Computed values

antipolar orthorhombic (Pbca) Hf0.5Zr0.5O2 with Eu on 6.25% of the cation sites and compensating vacancies on 1.56% of the O sites, stress-free, one quasi-random Hf15Zr15Eu2O63 cell
functional: r2SCAN+rVV10
remark: not checked against measurements
smallest of the three pseudocubic lattice parameters: 5.033 Å
intermediate axis length of the pseudocubic unit cell: 5.099 Å
long-axis lattice parameter of the pseudocubic cell: 5.260 Å

antipolar orthorhombic (Pbca) Hf0.5Zr0.5O2 doped with 3.12 cat.% Sr, charge-compensated by oxygen vacancies on 1.56% of the O sites, epitaxially strained to the (001) plane of the polar phase at +1% biaxial strain, in its own lowest-energy orientation, single Zr16Hf15SrO63 SQS
functional: PBEsol
remark: not checked against measurements
smallest of the three pseudocubic lattice parameters: 4.987 Å
intermediate axis length of the pseudocubic unit cell: 5.090 Å
long-axis lattice parameter of the pseudocubic cell: 5.305 Å

antipolar orthorhombic (Pbca) HfO2 with Sc on 6.25% of the cation sites and V on 6.25% of the cation sites, stress-free, one quasi-random Hf28Sc2V2O64 cell
functional: r2SCAN+rVV10
remark: not checked against measurements
smallest of the three pseudocubic lattice parameters: 4.963 Å
intermediate axis length of the pseudocubic unit cell: 5.029 Å
long-axis lattice parameter of the pseudocubic cell: 5.194 Å

barium and niobium co-doped o-HfO2 (Pbcn), dopant contents 6.25% Ba and 12.5% Nb of cation sites, stress-free, Hf26Nb4Ba2O64 SQS supercell, one configuration
functional: r2SCAN+rVV10
remark: not checked against measurements
smallest of the three pseudocubic lattice parameters: 4.937 Å
intermediate axis length of the pseudocubic unit cell: 5.224 Å
long-axis lattice parameter of the pseudocubic cell: 5.669 Å

P42/nmc tetragonal Hf0.5Zr0.5O2:(La,H), La on 3.12% of cation sites, H on 1.56% of anion sites, stress-free, Zr16Hf15LaO63H SQS supercell, one configuration
functional: LDA
remark: not checked against measurements
smallest of the three pseudocubic lattice parameters: 5.035 Å
intermediate axis length of the pseudocubic unit cell: 5.043 Å
long-axis lattice parameter of the pseudocubic cell: 5.120 Å

antipolar orthorhombic (Pbca) Hf0.5Zr0.5O2 doped with 6.25 cat.% Lu, charge-compensated by oxygen vacancies on 1.56% of the O sites, epitaxially strained to the (111) plane of the polar phase at 0% biaxial strain, in its own lowest-energy orientation, single Hf15Zr15Lu2O63 SQS
functional: LDA
remark: not checked against measurements
smallest of the three pseudocubic lattice parameters: 4.984 Å
intermediate axis length of the pseudocubic unit cell: 5.044 Å
long-axis lattice parameter of the pseudocubic cell: 5.197 Å

monoclinic (P21/c) Hf0.5Zr0.5O2 with Y on 6.25% of the cation sites and Cl on 3.12% of the anion sites, stress-free, one quasi-random Hf15Zr15Y2O62Cl2 cell
functional: HSE06
remark: not checked against measurements
smallest of the three pseudocubic lattice parameters: 5.171 Å
intermediate axis length of the pseudocubic unit cell: 5.262 Å
long-axis lattice parameter of the pseudocubic cell: 5.298 Å

P42/nmc tetragonal ZrO2:(La,H), La on 3.12% of cation sites, H on 1.56% of anion sites, stress-free, Zr31LaO63H SQS supercell, one configuration
functional: LDA
remark: not checked against measurements
smallest of the three pseudocubic lattice parameters: 5.048 Å
intermediate axis length of the pseudocubic unit cell: 5.048 Å
long-axis lattice parameter of the pseudocubic cell: 5.127 Å